MgZnSi$_{2}$N$_{4}$ in P2/m by SevenNet-l3i5 (machine-learned potential) → mixing enthalpy with respect to R-3m ZnSiN$_{2}$ and R-3m MgSiN$_{2}$ -13.38 meV atom⁻¹
Mg3ZnSi4N8 in R-3m by PBEsol (remark: doubtful: it includes the strain energy of another functional's geometry) → mixing enthalpy with respect to R-3m ZnSiN$_{2}$ and R-3m MgSiN$_{2}$ -7.189 meV atom⁻¹